DFT results

Formula & Case & Method & Remark & Result \\
\hline
sinoite (disilicon dinitride oxide) & complex formed by boron replacing silicon and carbon replacing nitrogen, ground-state configuration in each charge state & DFT (r2SCAN) & not checked against measurements & defect relaxation volume in charge state -1 at E_F = E_VBM -1.0 Å³; relaxation volume (charge state -1, electron reservoir at the CBM) -11.6 Å³ \\
zircon-type hafnium silicate & copper replacing hafnium, charge 0, spin 3/2, about Cs symmetry, nucleus: O with 1 Si at 1.62 Å, 1 Cu at 2.18 Å and 1 Hf at 2.21 Å, 2.18 Å from the atom with the most spin, mean of 2 alike & hybrid DFT (HSE06) & a lower, rearranged state exists; the ground state is unsure & atomic p spin population ρ_p (PAW sphere) 0.063 electrons \\
O/TiN(111) (1 ML in bulk-continuation N sites, 1/3 of the O present as OH) & surface O atom (bonded to 3 Ti; accepting an H bond from N; 0.1 Å below the adsorbate-free surface's top heavy atom; one of 3 alike) beside reacted Hf(NMe2)4 (turned into C8H27HfN4 (with H3 from the slab, on O)), surface coverage 0.62 nm⁻² & r2SCAN on r2SCAN+rVV10 geometries & an idealized termination; other products may be lower; the hole is probably overscreened in this small cell & Bader charge of O with the core hole (hole charge included) -0.82 e \\
O vacancy holding one H in amorphous In-Sn oxide (In:Sn = 1:1) & - & HSE06 (relaxed in HSE06) & a learned potential made the glass; not checked against measurements & standard deviation across sites of the minimum activation energy for a single hop of H from a metal to a hydroxyl, in the +1 charge state 0.18 eV \\